Simulation summary

* Co2Pd2GaSb in P-6m2: DFT-r2SCAN density of states within about 0.2 eV of the Fermi energy 0.732 states/eV per atom